We ran LDA+U on cubic NdHg in Pm-3m, No. 221 (remark: doubtful: the run may have ended in a false, metastable or unconverged electronic or spin state) and found that its net magnetic moment is 2.1 μB/atom. We ran r²SCAN on tetragonal CoIrAl2 in P4/mmm, No. 123 (4/4 superlattice) and found that its net magnetic moment is 0.1 μB/atom.